Simulation summary

Task: estimate the DFT-r2SCAN result for N on O's site in anatase TiO2 (I41/amd) (net spin 0 μB at charge +1 and 1 μB at charge 0, in a metastable form at charge +1) (remark: one charge is never the lowest (negative U); a lower electronic state was found; such values missed their lab check).
Answer: relaxation energy (charge +1, from the geometry of charge 0) 0.54 eV, Huang Rhys factor (charge +1, from the geometry of charge 0) 11, effective phonon energy (charge +1, along the +1/0 configuration coordinate) 35 meV, relaxation energy (charge 0, from the geometry of charge +1) 0.74 eV, Huang Rhys factor (charge 0, from the geometry of charge +1) 14 and effective phonon energy (charge 0, along the +1/0 configuration coordinate) 43 meV

Q: What does DFT (LDA) give for a bilayer of MoSiGeN4 (N-Si-N-Mo-N-Ge-N from the bottom) on WSi2N4 sliding from AbBcBbA BaAcAaB to AbBcBbA CbBaBbC stacking (stacking listed bottom to top, anions in uppercase, layers strained to a common in-plane lattice constant) (remark: not checked against measurements)?
A: The peak interlayer shear stress (out of AbBcBbA BaAcAaB stacking) is 1279 MPa.